Simulation summary

Formula & Case & Method & Shortest bond length Al-O [Å] & Longest bond length Al-O [Å] & Bond length Al-O (to the adsorbate) [Å] \\
\hline
clean α-Al$_{2}$O$_{3}$(0001) & surface Al atom (bonded to 3 O, and to O of the adsorbate; 0.3 Å above the adsorbate-free surface's top heavy atom) beside intact adsorbed H2O2, adsorption density 0.73 nm⁻² & r²SCAN+rVV10 & 1.70 & 1.73 & 1.93 \\